optB86b-vdW run on ZnCd3S2Se2 (space group Cm) (remark: doubtful: it includes the strain energy of another functional's geometry) finished: energy of mixing from Cd2SSe and Zn2SSe in the Cm structure = 13.60 meV/atom